Simulation summary

Crystal & Symmetry & Case & Functional & CBM depth below vacuum [eV] \\
\hline
BaNiO2 & Cmcm & (100) surface, 5.6 Å film & GAM & 2.08 \\
monoclinic Ba1 Bi1 Cu1 Se3(010) slab & P2_1/m, No. 11 & 8.3 Å thick film & AM05 & 2.94 \\